Relaxed structures from a DFT study of interstitial Be at the 90° Shockley partial in Si (Fd-3m)

They can include metastable forms and reference structures, such as a clean host or a free molecule. Learned potentials proposed many of the starting structures, and made any amorphous part.

The defect in the dipole's cell (BeSi576, charge +1, net moment 1 μB), relaxed in r2SCAN:
577
Lattice="18.8433 -18.9121 -0.0004 21.0148 18.9121 -0.0003 0 0 15.3992" pbc="T T T"
Si 16.467 -12.986 0.046
Si 23.088 -12.991 0.043
Si 18.681 -12.2 0.038
Si 25.26 -12.157 0.035
Si 11.934 -9.845 0.031
Si 14.175 -9.047 -0.002
Si 9.706 -5.789 0.046
Si 30.645 3.387 0.03
Si 30.743 5.817 0.047
Si 32.978 6.666 0.049
Si 26.253 9.058 0
Si 28.493 9.855 0.033
Si 15.169 12.179 0.035
Si 21.756 12.211 0.039
Si 17.347 12.997 0.043
Si 23.971 12.998 0.048
Si 21.015 -16.152 0.101
Si 16.577 -15.345 0.087
Si 7.476 -6.657 0.051
Si 9.697 -3.372 0.067
Si 31.764 -2.867 0.108
Si 5.071 -2.749 0.108
Si 35.382 2.759 0.102
Si 8.65 2.898 0.127
Si 4.347 3.568 0.101
Si 17.256 15.347 0.099
Si 23.875 15.358 0.092
Si 19.43 16.161 0.1
Si 37.976 -0.392 0.19
Si 2.49 0.403 0.193
Si 35.726 0.409 0.249
Be 31.774 1.425 0.216
Si 4.746 -0.393 0.26
Si 9.093 0.619 0.531
Si 31.16 -0.638 0.609
Si 11.361 0.63 1.422
Si 28.938 -0.654 1.52
Si 15.741 -0.395 1.688
Si 24.657 0.402 1.703
Si 26.353 -5.945 1.847
Si 26.391 -3.614 1.811
Si 13.147 -3.473 1.822
Si 19.894 -3.54 1.826
Si 28.6 -2.941 1.805
Si 15.447 -2.741 1.817
Si 22.128 -2.736 1.818
Si 22.398 -0.387 1.757
Si 18.001 0.397 1.752
Si 18.28 2.747 1.814
Si 24.947 2.747 1.824
Si 11.777 2.912 1.782
Si 27.241 3.488 1.836
Si 13.991 3.599 1.8
Si 20.515 3.552 1.827
Si 14.053 5.938 1.841
Si 15.302 -9.83 1.929
Si 21.944 -9.849 1.917
Si 28.521 -9.795 1.865
Si 17.533 -9.05 1.916
Si 24.139 -9.046 1.907
Si 30.735 -6.783 1.863
Si 17.56 -6.688 1.874
Si 24.15 -6.706 1.867
Si 13.085 -5.855 1.878
Si 19.791 -5.899 1.866
Si 20.627 5.911 1.866
Si 27.329 5.864 1.881
Si 16.257 6.709 1.864
Si 22.86 6.702 1.876
Si 9.688 6.8 1.859
Si 16.279 9.055 1.905
Si 22.897 9.064 1.917
Si 11.904 9.812 1.865
Si 25.128 9.848 1.93
Si 18.477 9.854 1.917
Si 17.707 -16.143 2.024
Si 19.902 -15.349 2.018
Si 13.115 -12.993 1.989
Si 19.791 -12.994 1.97
Si 15.341 -12.197 1.967
Si 21.987 -12.201 1.962
Si 10.816 -9.028 1.958
Si 10.828 -6.621 1.959
Si 32.909 -5.963 1.959
Si 6.32 -5.888 1.982
Si 32.85 -3.623 2.029
Si 6.248 -3.515 2.02
Si 34.991 -2.761 2.026
Si 8.468 -2.65 2.028
Si 5.443 2.768 2.036
Si 34.253 3.557 2.027
Si 7.571 3.662 2.039
Si 7.51 5.993 1.967
Si 29.592 6.618 1.963
Si 29.613 9.029 1.954
Si 18.444 12.207 1.963
Si 25.108 12.218 1.967
Si 20.642 13.003 1.97
Si 20.54 15.358 2.018
Si 22.737 16.151 2.025
Si 1.424 -0.4 2.113
Si 39.033 0.411 2.112
Si 32.044 2.709 2.077
Si 34.634 -0.415 2.174
Si 5.811 0.421 2.209
Si 8.09 -0.311 2.39
Si 32.351 0.311 2.385
Si 12.374 -0.304 3.417
Si 27.979 0.308 3.481
Si 25.703 -0.404 3.617
Si 14.667 0.407 3.589
Si 29.64 -3.751 3.746
Si 16.548 -3.538 3.749
Si 23.186 -3.535 3.749
Si 18.808 -2.75 3.748
Si 25.405 -2.749 3.73
Si 12.025 -2.646 3.739
Si 19.074 -0.398 3.685
Si 21.327 0.409 3.689
Si 28.365 2.646 3.744
Si 14.995 2.751 3.717
Si 21.597 2.76 3.75
Si 17.216 3.543 3.742
Si 10.775 3.76 3.733
Si 18.64 -9.841 3.847
Si 25.225 -9.826 3.837
Si 27.422 -9.051 3.793
Si 14.171 -9.048 3.849
Si 20.854 -9.05 3.837
Si 14.197 -6.667 3.807
Si 20.879 -6.692 3.797
Si 27.42 -6.732 3.776
Si 29.641 -6.055 3.779
Si 16.452 -5.901 3.794
Si 23.092 -5.891 3.788
Si 23.857 3.55 3.756
Si 17.321 5.901 3.784
Si 23.966 5.912 3.796
Si 10.781 6.065 3.772
Si 12.999 6.743 3.771
Si 19.536 6.701 3.796
Si 26.221 6.678 3.812
Si 13.001 9.063 3.791
Si 19.57 9.059 3.836
Si 15.195 9.847 3.832
Si 21.785 9.852 3.847
Si 16.577 -15.345 3.945
Si 16.466 -12.986 3.9
Si 23.087 -12.993 3.894
Si 18.68 -12.2 3.89
Si 25.259 -12.159 3.886
Si 11.931 -9.848 3.883
Si 7.478 -6.659 3.899
Si 9.707 -5.789 3.896
Si 9.697 -3.373 3.916
Si 30.696 3.37 3.923
Si 30.722 5.792 3.895
Si 32.954 6.665 3.904
Si 26.254 9.058 3.85
Si 28.495 9.852 3.881
Si 15.164 12.184 3.88
Si 21.755 12.212 3.889
Si 17.341 13.004 3.89
Si 23.971 12.998 3.898
Si 17.244 15.356 3.947
Si 23.875 15.357 3.942
Si 19.421 16.162 3.948
Si 21.014 -16.153 3.952
Si 31.762 -2.866 3.965
Si 5.071 -2.75 3.958
Si 37.946 -0.394 4.033
Si 2.49 0.403 4.044
Si 35.384 2.761 3.972
Si 8.65 2.898 3.976
Si 4.346 3.567 3.951
Si 4.747 -0.394 4.111
Si 35.683 0.402 4.092
Si 31.298 -0.591 4.391
Si 9.095 0.62 4.38
Si 29.039 -0.62 5.308
Si 11.362 0.63 5.271
Si 15.74 -0.394 5.539
Si 28.636 -2.905 5.647
Si 22.393 -0.387 5.613
Si 18.001 0.398 5.604
Si 24.648 0.406 5.563
Si 11.777 2.912 5.632
Si 28.521 -9.798 5.715
Si 30.736 -6.788 5.713
Si 17.557 -6.691 5.725
Si 24.16 -6.696 5.717
Si 13.085 -5.854 5.728
Si 19.789 -5.901 5.717
Si 26.365 -5.928 5.696
Si 26.422 -3.591 5.66
Si 13.147 -3.473 5.672
Si 19.892 -3.542 5.678
Si 15.447 -2.74 5.667
Si 22.125 -2.737 5.671
Si 18.279 2.748 5.665
Si 24.961 2.75 5.673
Si 27.263 3.486 5.683
Si 13.99 3.599 5.65
Si 20.514 3.552 5.678
Si 14.053 5.938 5.691
Si 20.628 5.91 5.716
Si 27.335 5.865 5.732
Si 16.257 6.711 5.712
Si 22.861 6.702 5.726
Si 9.688 6.798 5.709
Si 11.904 9.809 5.716
Si 13.097 -13.013 5.834
Si 19.793 -12.993 5.821
Si 15.324 -12.207 5.817
Si 21.989 -12.198 5.813
Si 15.297 -9.837 5.779
Si 21.948 -9.845 5.767
Si 17.528 -9.054 5.767
Si 10.815 -9.025 5.809
Si 24.143 -9.039 5.757
Si 10.828 -6.62 5.809
Si 32.91 -5.97 5.811
Si 6.321 -5.89 5.83
Si 7.511 5.992 5.817
Si 29.595 6.624 5.81
Si 29.612 9.031 5.806
Si 16.278 9.057 5.752
Si 22.897 9.064 5.766
Si 25.129 9.847 5.78
Si 18.476 9.857 5.765
Si 18.441 12.211 5.809
Si 25.109 12.217 5.816
Si 20.639 13.004 5.818
Si 17.707 -16.143 5.878
Si 19.903 -15.348 5.87
Si 32.849 -3.635 5.878
Si 6.249 -3.517 5.868
Si 34.985 -2.757 5.879
Si 8.469 -2.65 5.877
Si 31.964 2.657 5.875
Si 5.444 2.767 5.886
Si 34.184 3.528 5.869
Si 7.572 3.661 5.889
Si 20.537 15.359 5.865
Si 22.735 16.151 5.873
Si 1.414 -0.401 5.958
Si 34.618 -0.411 6.044
Si 39.018 0.409 5.953
Si 5.815 0.421 6.057
Si 8.093 -0.312 6.239
Si 32.337 0.323 6.243
Si 12.373 -0.303 7.267
Si 28.035 0.316 7.297
Si 14.665 0.408 7.439
Si 19.073 -0.398 7.537
Si 25.741 -0.397 7.453
Si 21.326 0.41 7.543
Si 27.423 -9.049 7.642
Si 20.882 -6.69 7.646
Si 27.423 -6.73 7.625
Si 29.642 -6.053 7.626
Si 16.451 -5.901 7.644
Si 23.096 -5.887 7.637
Si 29.647 -3.748 7.593
Si 16.547 -3.538 7.599
Si 23.195 -3.531 7.597
Si 18.807 -2.749 7.598
Si 25.417 -2.741 7.576
Si 12.024 -2.646 7.589
Si 28.393 2.657 7.596
Si 14.995 2.752 7.567
Si 21.601 2.761 7.599
Si 17.215 3.545 7.592
Si 23.862 3.55 7.603
Si 10.775 3.759 7.583
Si 17.321 5.903 7.633
Si 23.967 5.912 7.646
Si 10.781 6.064 7.622
Si 12.999 6.743 7.621
Si 19.536 6.702 7.644
Si 13.002 9.063 7.643
Si 16.462 -12.988 7.747
Si 23.089 -12.992 7.743
Si 18.677 -12.201 7.739
Si 25.26 -12.158 7.735
Si 11.932 -9.848 7.732
Si 18.64 -9.841 7.696
Si 25.227 -9.824 7.686
Si 14.171 -9.047 7.699
Si 20.855 -9.048 7.687
Si 14.197 -6.666 7.657
Si 9.707 -5.788 7.746
Si 30.721 5.796 7.747
Si 26.222 6.677 7.661
Si 19.57 9.059 7.684
Si 26.255 9.057 7.7
Si 15.196 9.843 7.683
Si 21.785 9.852 7.696
Si 28.495 9.855 7.731
Si 15.166 12.179 7.731
Si 21.756 12.211 7.736
Si 17.342 13.003 7.74
Si 23.971 12.997 7.746
Si 21.018 -16.152 7.8
Si 16.561 -15.347 7.79
Si 7.477 -6.658 7.75
Si 9.697 -3.372 7.766
Si 31.772 -2.88 7.822
Si 5.072 -2.751 7.806
Si 35.363 2.758 7.806
Si 8.65 2.897 7.827
Si 30.724 3.382 7.764
Si 4.349 3.568 7.8
Si 32.951 6.666 7.751
Si 17.244 15.355 7.793
Si 23.876 15.357 7.789
Si 19.422 16.162 7.797
Si 37.951 -0.393 7.885
Si 2.494 0.403 7.884
Si 35.69 0.402 7.944
Si 4.749 -0.394 7.955
Si 31.33 -0.605 8.242
Si 9.094 0.619 8.231
Si 29.062 -0.617 9.144
Si 11.361 0.63 9.122
Si 15.738 -0.394 9.389
Si 24.673 0.405 9.403
Si 26.369 -5.924 9.544
Si 26.427 -3.586 9.507
Si 13.147 -3.473 9.522
Si 19.895 -3.54 9.526
Si 28.642 -2.899 9.491
Si 15.445 -2.74 9.517
Si 22.131 -2.735 9.518
Si 22.409 -0.386 9.458
Si 17.998 0.399 9.453
Si 18.279 2.748 9.513
Si 24.964 2.75 9.52
Si 11.777 2.912 9.482
Si 27.264 3.485 9.524
Si 13.99 3.599 9.501
Si 20.514 3.553 9.525
Si 14.053 5.938 9.542
Si 15.297 -9.836 9.627
Si 21.949 -9.843 9.616
Si 28.521 -9.796 9.565
Si 17.529 -9.053 9.616
Si 24.145 -9.036 9.606
Si 30.738 -6.783 9.562
Si 17.559 -6.69 9.574
Si 24.163 -6.693 9.566
Si 13.085 -5.854 9.577
Si 19.791 -5.899 9.566
Si 20.627 5.912 9.565
Si 27.336 5.864 9.581
Si 16.257 6.711 9.563
Si 22.861 6.703 9.576
Si 9.689 6.8 9.559
Si 16.279 9.057 9.604
Si 22.897 9.065 9.616
Si 11.904 9.812 9.566
Si 25.129 9.847 9.629
Si 18.478 9.854 9.613
Si 17.708 -16.14 9.718
Si 19.903 -15.347 9.715
Si 13.098 -13.013 9.679
Si 19.794 -12.992 9.668
Si 15.325 -12.206 9.665
Si 21.991 -12.197 9.661
Si 10.815 -9.025 9.658
Si 10.828 -6.62 9.659
Si 32.915 -5.974 9.665
Si 6.321 -5.89 9.681
Si 32.859 -3.642 9.731
Si 6.248 -3.517 9.719
Si 34.992 -2.76 9.73
Si 8.468 -2.65 9.728
Si 31.965 2.658 9.727
Si 5.444 2.768 9.735
Si 34.186 3.528 9.718
Si 7.572 3.661 9.739
Si 7.511 5.993 9.666
Si 29.594 6.63 9.657
Si 29.611 9.034 9.658
Si 18.445 12.206 9.655
Si 25.108 12.218 9.666
Si 20.642 13.002 9.667
Si 20.542 15.357 9.711
Si 22.739 16.151 9.72
Si 1.431 -0.4 9.801
Si 39.045 0.414 9.789
Si 34.631 -0.414 9.895
Si 5.811 0.421 9.906
Si 8.09 -0.312 10.089
Si 32.35 0.325 10.098
Si 12.372 -0.304 11.117
Si 28.051 0.307 11.147
Si 25.751 -0.4 11.302
Si 14.665 0.408 11.289
Si 29.647 -3.737 11.443
Si 16.548 -3.538 11.447
Si 23.196 -3.53 11.445
Si 18.808 -2.749 11.446
Si 25.419 -2.741 11.423
Si 12.024 -2.646 11.439
Si 19.075 -0.398 11.383
Si 21.33 0.41 11.386
Si 28.379 2.651 11.443
Si 14.995 2.751 11.417
Si 21.598 2.761 11.446
Si 17.216 3.544 11.442
Si 23.858 3.55 11.447
Si 10.775 3.76 11.433
Si 18.643 -9.839 11.545
Si 25.228 -9.822 11.536
Si 14.171 -9.047 11.548
Si 20.857 -9.047 11.536
Si 27.425 -9.046 11.491
Si 14.198 -6.666 11.506
Si 20.884 -6.689 11.495
Si 27.426 -6.725 11.474
Si 29.645 -6.044 11.476
Si 16.451 -5.901 11.493
Si 23.098 -5.886 11.486
Si 17.321 5.902 11.483
Si 23.967 5.912 11.496
Si 10.781 6.065 11.472
Si 12.999 6.744 11.471
Si 19.536 6.702 11.494
Si 26.222 6.677 11.51
Si 13.002 9.065 11.492
Si 19.57 9.06 11.535
Si 15.197 9.844 11.536
Si 21.785 9.852 11.546
Si 21.016 -16.151 11.649
Si 16.575 -15.343 11.636
Si 16.468 -12.985 11.593
Si 23.089 -12.991 11.592
Si 18.682 -12.198 11.587
Si 25.26 -12.156 11.585
Si 11.932 -9.848 11.581
Si 7.477 -6.658 11.602
Si 9.706 -5.789 11.596
Si 9.696 -3.372 11.617
Si 35.381 2.762 11.645
Si 30.702 3.385 11.6
Si 4.348 3.569 11.649
Si 30.722 5.8 11.592
Si 32.954 6.665 11.597
Si 26.254 9.057 11.551
Si 28.495 9.853 11.583
Si 15.169 12.18 11.585
Si 21.756 12.212 11.587
Si 17.349 12.995 11.587
Si 23.971 12.998 11.597
Si 17.259 15.344 11.634
Si 23.875 15.358 11.64
Si 19.433 16.159 11.644
Si 31.775 -2.87 11.665
Si 5.071 -2.75 11.657
Si 37.992 -0.393 11.718
Si 2.491 0.404 11.738
Si 8.65 2.898 11.676
Si 4.747 -0.393 11.808
Si 35.752 0.414 11.755
Si 31.327 -0.592 12.1
Si 9.092 0.619 12.08
Si 29.064 -0.604 13.022
Si 11.36 0.63 12.972
Si 15.74 -0.394 13.238
Si 24.665 0.4 13.246
Si 28.64 -2.891 13.341
Si 22.403 -0.388 13.304
Si 18.001 0.398 13.301
Si 11.777 2.912 13.332
Si 28.522 -9.794 13.414
Si 30.739 -6.778 13.412
Si 17.558 -6.691 13.423
Si 24.163 -6.692 13.415
Si 13.085 -5.854 13.427
Si 19.79 -5.9 13.414
Si 26.369 -5.922 13.394
Si 26.425 -3.583 13.357
Si 13.147 -3.473 13.371
Si 19.893 -3.541 13.374
Si 15.447 -2.74 13.366
Si 22.128 -2.736 13.365
Si 18.28 2.747 13.363
Si 24.95 2.746 13.367
Si 27.244 3.482 13.366
Si 13.99 3.599 13.35
Si 20.515 3.552 13.375
Si 14.053 5.938 13.391
Si 20.627 5.911 13.415
Si 27.331 5.861 13.433
Si 16.257 6.709 13.414
Si 22.86 6.702 13.425
Si 9.689 6.801 13.408
Si 11.906 9.816 13.415
Si 13.107 -13.013 13.522
Si 19.794 -12.992 13.518
Si 15.333 -12.207 13.513
Si 21.991 -12.197 13.511
Si 15.298 -9.836 13.476
Si 21.95 -9.843 13.466
Si 17.53 -9.053 13.465
Si 10.816 -9.027 13.507
Si 24.145 -9.036 13.456
Si 10.828 -6.621 13.509
Si 32.916 -5.964 13.518
Si 6.319 -5.888 13.531
Si 31.996 2.658 13.534
Si 7.511 5.994 13.516
Si 29.594 6.62 13.505
Si 29.613 9.031 13.512
Si 16.28 9.054 13.455
Si 22.897 9.065 13.466
Si 25.128 9.848 13.479
Si 18.478 9.854 13.465
Si 18.445 12.208 13.509
Si 25.107 12.218 13.517
Si 20.643 13.003 13.519
Si 17.71 -16.141 13.568
Si 19.905 -15.347 13.566
Si 32.864 -3.624 13.573
Si 6.248 -3.515 13.569
Si 35.017 -2.779 13.572
Si 8.468 -2.649 13.578
Si 5.443 2.768 13.585
Si 34.213 3.527 13.566
Si 7.571 3.662 13.589
Si 20.542 15.358 13.565
Si 22.738 16.152 13.573
Si 1.425 -0.4 13.658
Si 34.761 -0.428 13.709
Si 39.035 0.412 13.651
Si 5.811 0.421 13.758
Si 8.09 -0.311 13.94
Si 32.519 0.292 13.868
Si 12.373 -0.304 14.966
Si 28.021 0.299 15.013
Si 14.666 0.407 15.138
Si 19.075 -0.398 15.232
Si 25.727 -0.404 15.153
Si 21.329 0.409 15.235
Si 27.424 -9.047 15.341
Si 20.88 -6.691 15.344
Si 27.422 -6.726 15.323
Si 29.643 -6.047 15.327
Si 16.452 -5.901 15.343
Si 23.094 -5.89 15.335
Si 29.633 -3.738 15.294
Si 16.548 -3.538 15.297
Si 23.189 -3.534 15.294
Si 18.808 -2.75 15.296
Si 25.409 -2.747 15.274
Si 12.024 -2.646 15.288
Si 28.327 2.647 15.297
Si 14.996 2.751 15.267
Si 21.598 2.76 15.297
Si 17.216 3.543 15.292
Si 23.857 3.549 15.3
Si 10.775 3.76 15.283
Si 17.322 5.9 15.333
Si 23.964 5.911 15.345
Si 10.781 6.065 15.322
Si 12.999 6.743 15.32
Si 19.537 6.701 15.345
Si 13.002 9.064 15.341
Si 18.641 -9.84 15.395
Si 25.227 -9.823 15.385
Si 20.855 -9.049 15.385
Si 14.198 -6.666 15.356
Si 26.219 6.677 15.36
Si 19.571 9.059 15.386
Si 15.196 9.843 15.384
Si 21.785 9.852 15.396
